When the elementary step CH<sub>3</sub>CH<sub>2</sub>OH(ad) → CH<sub>3</sub>CH<sub>2</sub>O(ad) + H(ad) on acac-modified Mo(110) (ligand density 2.3 nm⁻²) (1.75 nm² cell, acac: acetylacetonate) is calculated with optB88-vdW//rev-vdW-DF2 (remark: the same calculation in rev-vdW-DF2 missed its lab check on clean surfaces' barriers; the layer has a lower arrangement that the search missed; the barrier may be too high, as the path starts above the reactants' lowest state; the clean surface's cell may differ in width), the ΔΔE_TS (covered − clean, each vs. gas phase) is 0.43 eV. We ran optB88-vdW//rev-vdW-DF2 on NH<sub>3</sub> adsorbed on the η2-phase CuAl (001) surface, Al/Cu-terminated, in the b < c < a cell setting (A = 1.23 nm²) (remark: not checked against measurements) and found that its mean energy of adsorption per adsorbed species at 0.8 nm⁻² (more negative = stronger binding, zero = unbound) is -1.16 eV, its mean energy of adsorption per adsorbed species at 4.1 nm⁻² (more negative = stronger binding, zero = unbound) is -0.95 eV, its mean energy of adsorption per adsorbed species at 5.7 nm⁻² (more negative = stronger binding, zero = unbound) is -0.78 eV and its mean energy of adsorption per adsorbed species at 6.5 nm⁻² (more negative = stronger binding, zero = unbound) is -0.69 eV. We ran rev-vdW-DF2 on Ni(CH3N(CH3)CH2C(CH3)O)(dmap) adsorbed on Al-terminated NiAl(100) (dmap: 1-dimethylamino-2-propoxide) (remark: close to its periodic image, so may depend on the cell's size) and found that its shortest interfacial Ni–Al bond, adsorbate Ni to surface Al is 2.31 angstrom, its shortest nickel-nickel bond from adsorbate to surface is 2.67 angstrom, its shortest interfacial O–Al bond, adsorbate O to surface Al is 1.79 angstrom, its shortest interfacial N–Al bond, adsorbate N to surface Al is 2.24 angstrom, its shortest interfacial C–Al bond, adsorbate C to surface Al is 2.15 angstrom and its r<sub>max</sub>(C–C), adsorbate-internal bonds is 1.56 angstrom. We ran r²SCAN + transition-state theory on H at an interstitial site in amorphous In-Zn oxide (In:Zn = 2:1 at. ratio) (168-atom cell, configuration 5) (remark: a learned potential made the glass; not checked against measurements) and found that its hydrogen/deuterium diffusion coefficient ratio, D<sub>H</sub>/D<sub>D</sub>, at 100 °C is 1.9. We ran ωB97M-V//ωB97X-D3(BJ) on an intermediate of the gas-phase protolysis WH2Cp2 + PH3 → WH2(PH2)Cp + CpH (singlet, whose only reacting bonds are the old W-C and the new W-P) (remark: not checked against measurements) and found that its enthalpy minus the summed enthalpies of the isolated reactants, all at 298 K is 149.2 kJ mol⁻¹. We ran r²SCAN on HSE06 geometries on S on N's site next to a vacancy of Ga in wurtzite GaN in P63mc (charge +1, spin 3/2, about C3v symmetry) (remark: the ground state is unsure) and found that its spin population summed over all Ga atoms is -0.02 electrons, its spin population summed over all N atoms is 2.90 electrons and its spin population summed over all S atoms is 0.12 electrons. When a substitutional B impurity paired with a substitutional S impurity in cubic diamond (carbon) (charge 0, spin 1/2, about Cs symmetry, nucleus: S with 3 C at 1.70 to 1.76 Å and 1 B at 1.72 Å, part of the defect and with the most spin) is calculated with PBEsol on HSE06 geometries (remark: the isotropic part lacks core polarization), the isotropic hyperfine parameter a for ³³S is 68.6 MHz and the anisotropic ³³S hyperfine parameter b (A∥ = a + 2b) is 23.6 MHz. When an N atom (in C12H33HfN4; bonded to 2 C and Hf, and to Ga of the surface) of reacted Hf(NEtMe)4 (turned into C12H33HfN4 (with H from the slab, on Ga and O)) on amorphous InGaZnO<sub>4</sub> with a surface OH density of 6.9 nm⁻² (adsorbate coverage of 0.43 per nm²) is calculated with HSE06 ΔSCF on r²SCAN+rVV10 geometries (remark: its lab check passed, but had no case like this; one small patch, and a learned potential made the glass; the surface is metastable, as it has a lower form; other products may be lower), the N 1s core-level binding energy (CLBE, from the surface's pre-adsorption vacuum level, aligned to one measured peak) is 403.27 eV.